Simulation summary

Compound  Space group  Method  Magnetic moment per atom [μ_B/atom]
Ba2Lu2Mn4O11  Cmmm  PBE+U  0.84